Crystal  Space group  Case  Method  Remark  Result
tetragonal CoLaC2  P4_1, no. 76  Al atom occupying a Co lattice site, Al doping level: 12.5%  r2SCAN+rVV10  -  theoretical HOMO-LUMO gap 0.000 eV
orthorhombic AuPd4La2Sb3  C222, no. 21  -  DFT-r2SCAN  -  electronic density of states near the Fermi level (within about 0.4 eV) 0.419 states/eV per atom
monoclinic Ga5ZnAg6  C2/m, no. 12  neutral Ga-on-Ag antisite defect (site 2 of 2), 36-atom cell, chemical potentials of the pure elements  DFT (LDA)  doubtful: it includes the strain energy of another functional's geometry  defect formation energy 0.18 eV
wolframite-type nickel molybdate  -  Li atom occupying a Ni lattice site, Li doping level: 25%  DFT-r2SCAN  not the ground state  a-axis lattice constant 4.558 angstrom; b 5.654 angstrom; c-axis lattice parameter 4.839 angstrom; average nearest-neighbor distance at the 6-coordinate dopant site 2.103 angstrom; relative change in volume per atom -0.904 %
monoclinic Cd5Zn3S8  Pm, no. 6  -  SevenNet-l3i5 (machine-learned potential)  -  VRH shear modulus G 18.68 GPa; Young's modulus (Voigt–Reuss–Hill average) 50.71 GPa; highest zone-center phonon frequency of the computed cell 297.7 1/cm; energy relative to the composition-weighted average of CdS and ZnS in their R3m forms 13.70 meV/atom; Voigt-Reuss-Hill Poisson ratio ν_VRH 0.357; polycrystalline longitudinal sound velocity 4.359 km/s
triclinic CuY3O6 (110)  P-1, no. 2  film 11.5 angstroms in thickness  DFT-PBEsol  -  ionization potential 5.65 eV
Ba2FeNbO6  P4/mmm  neutral Fe vacancy, 40-atom cell, from the pure elements  optB88-vdW  not the ground state; doubtful: it includes the strain energy of another functional's geometry  defect formation energy 2.28 eV
rhombohedral Zn4SSe2Te (11-20)  R3m, no. 160  film 8.0 angstroms in thickness  rev-vdW-DF2  -  ionization potential 5.66 eV